formula  symmetry  system  method  result
galena (PbS)  Fm-3m  +3% biaxial strain in the (001) plane  DFT (PBE)  energy relative to the unstrained cell 18.62 meV/atom; mean in-plane stress, positive in tension 3.385 GPa
rutile-type ruthenium dioxide  -  +2.25% strain applied along the [110] axis  SevenNet-0 (machine-learned potential)  energy relative to the unstrained cell 3.295 meV/atom; uniaxial stress, positive in tension 4.469 GPa
trigonal magnesium antimonide  P-3m1, #164  (0001) plane strained biaxially by +3%, remaining dimensions unchanged  DFT (PBEsol)  energy relative to the unstrained cell 15.52 meV/atom; mean in-plane stress, positive in tension 3.003 GPa
cubic BAs  F-43m  -0.75% uniaxial strain along [110]  GFN1-xTB (tight binding)  energy relative to the unstrained cell 0.732 meV/atom; uniaxial stress, positive in tension -2.409 GPa